Simulation summary

We ran HSE06 hybrid DFT on HfZr₃Mo₄Si₄ (Pm, #6) (remark: doubtful: it includes the strain energy of another functional's geometry) and found that its E_mix (ref. HfMoSi and ZrMoSi, both Pnma) is 0.098 meV atom⁻¹.